Ge4SSe3 (space group P2_1), iodine at the selenium position (site 1 of 3), 1-in-12 replacement
functional: DFT-LDA
remark: doubtful: it includes the strain energy of another functional's geometry
substitution energy E_sub: 0.38 eV

MnPt2Ni9, (0001) film, about 12 Å thick ({111} on the underlying cubic axes), with Co for the outermost Ni
functional: GGA-PBEsol
net magnetic moment μ: 1.09 μB/atom

Pb2CdS3 (lead cadmium sulfide) (space group Immm), (001) slab, 6.1 Å thick
functional: MGGAC
EA: 4.37 eV

PuRh3 intermetallic (space group Pm-3m), (111) slab, 9.1 Å thick
functional: rev-vdW-DF2
work function Φ: 4.22 eV

Sr2HfSnO6 (strontium hafnium tin oxide) (space group I4/m), (100) slab, 5.7 Å thick
functional: GGA-PBEsol
ionisation energy: 5.44 eV

Be7FeCu8 intermetallic (space group Fd-3m), well-separated dopants
functional: GGA-PBEsol
D(E) averaged from about 0.4 eV below to about 0.4 eV above E_F: 0.393 states/eV per atom
degree of spin polarisation around E_F: -33.28 %
net magnetic moment of the simulation cell (spin only): 3.559 μB
maximum atom-resolved spin moment: 1.920 μB

Y2Pt8P (yttrium platinum phosphide) (space group Cm)
functional: r2SCAN+SOC
D(E) averaged from about 0.4 eV below to about 0.4 eV above E_F: 0.439 states/eV per atom

SrCu2Si2 (space group I4/mmm), Pt substituting for Cu, 1 in 10
functional: PET-MAD-S 1.6 (machine-learned potential)
substitution energy E_sub: -1.43 eV

ZrCuGa (space group F-43m), neutral Zr vacancy, 48-atom cell
functional: DFT-LDA
D(E) averaged from about 0.4 eV below to about 0.4 eV above E_F: 0.497 states/eV per atom

La3Pt4Ge4 (lanthanum platinum germanide) (space group Immm)
functional: r2SCAN+SOC
D(E) averaged from about 0.4 eV below to about 0.4 eV above E_F: 0.603 states/eV per atom

KAuTe2 (potassium gold telluride) (space group P4/mbm)
functional: r2SCAN meta-GGA
average volume per atom: 34.1 Å^3/atom

TiNiCuAl intermetallic (space group F-43m), (110) slab, 6.2 Å thick
functional: GGA-PBEsol
work function Φ: 4.38 eV

MgNi2As (magnesium nickel arsenide) (space group Cmcm)
functional: mTASK
calculated bandgap energy: 0.00 eV

Rh3Ni7 intermetallic (space group C2/m), (110) slab, 13.8 Å thick
functional: r2SCAN meta-GGA
net magnetic moment μ: 0.91 μB/atom

CoAl6Ge2 (space group P31m), neutral Al-on-Ge antisite, 27-atom cell
functional: GGA-PBEsol
D(E) averaged from about 0.4 eV below to about 0.4 eV above E_F: 0.268 states/eV per atom

(11-20) Cd2SnS2Se surface (space group P3m1), 9.9 Å thick
functional: SOGGA
EA: 4.28 eV

TaSi2 (tantalum silicide) (space group P3_212), vanadium at the silicon position, 1-in-18 replacement
functional: HSE06 hybrid DFT
substitution energy E_sub: 1.33 eV

Ti3Si5C8 (space group Cm), Ge substituting for Si (site 5 of 5), 1 in 10
functional: WC
calculated widest band gap in the vicinity of the Fermi level: 1.136 eV
calculated energy gap between occupied and unoccupied states: 1.136 eV

Sc2Te3 (scandium telluride) (space group P2_1/m), (010) slab, 6.1 Å thick
functional: HSE12s
calculated E_g^dir: 1.409 eV

Sc4PdIn3 (space group P4/mmm), (110) surface, 7.0 Å film
functional: r2SCAN meta-GGA
work function Φ: 3.93 eV

PtCuPS2 (space group Cmc21), neutral Ar interstitial, 30-atom cell, from the pure elements
functional: PET-OMAD-S (machine-learned potential)
defect formation energy: 4.90 eV

Cu2InGaO4 (copper indium gallium oxide) (space group P-3m1), germanium at the gallium position, 1-in-4 replacement
functional: r2SCAN meta-GGA
calculated widest band gap in the vicinity of the Fermi level: 0.334 eV
calculated energy gap between occupied and unoccupied states: 0.000 eV

Ga7AlSe6S2 (space group P3m1), bismuth at the sulfur position (next to 3 Ga), 1-in-6 replacement
functional: PET-OMat-S+D3(BJ) (machine-learned potential)
substitution energy E_sub: 2.36 eV

NbW2Mo3 intermetallic (space group Cmmm), neutral antisite molybdenum on the tungsten sublattice, 36-site supercell, all Δμ = 0 relative to the elemental phases
functional: r2SCAN meta-GGA
defect formation energy: -0.02 eV